compound  space group  method  result
Br$_{8}$Mg$_{3}$V  R-3m  r2SCAN+U+rVV10  mean Bader basin volume V$_{Bader}$ of Mg 5.9 Å³; mean Bader basin volume V$_{Bader}$ of V 12.2 Å³; mean Bader basin volume V$_{Bader}$ of Br 35.7 Å³
Hf$_{2}$NiS$_{4}$  Cm  DFT-r2SCAN  electron effective mass at 5° from the c axis 0.65 m_0; electron eff. mass (5° off the (100) normal) 0.96 m_0; electron effective mass along the b axis 0.97 m_0
CdCl6DyIn  P-31c  r2SCAN+rVV10  effective mass of electrons 0.74 m_0
Cl$_{6}$RbYZn  P-31c  r2SCAN+rVV10  ΔE(VB1–VB2) 0.00 eV